Calculated properties

[LAK on r2SCAN geometries] amorphous InGaZnO4 of low density (5.24 g/cm³), O atom (bonded to 1 In, 1 Ga and 1 Zn; 3.65 Å from the defect) at an O vacancy (charge +2; the missing O was bonded to 2 Ga and 1 Zn; nearest metals Zn at 2.8 Å, Ga at 3.0 Å, Ga at 3.1 Å, Ga at 3.1 Å and Zn at 3.1 Å) (remark: such values missed their lab check; a learned potential made the glass; includes a lasting rearrangement of the glass): ¹⁷O quadrupolar coupling constant C_Q = 5.91 MHz